## monoclinic C10H24N2NiO6 (C2), at 4 gigapascals
SCAN results
net moment: 0.05 μB per atom

## orthorhombic GaIn5As3Sb3 (Pmm2), +3.6% uniaxial strain parallel to [100]
r2SCAN0 results
remark: doubtful
calculated smallest direct gap: 0.913 eV

## monoclinic CaMg2S3 (C2/m)
HSE12 results
remark: doubtful
mean electron mass: 0.41 electron masses

## tetragonal Ir3Ni2Cu (P4mm)
PET-OMat-S (machine-learned potential) results
elastic constant C44: 138.8 GPa
Poisson's ratio (Hill average): 0.295
longitudinal speed of sound in a polycrystal: 4.832 km/s
transverse speed of sound in a polycrystal: 2.605 km/s
elastic Debye temperature: 368.4 K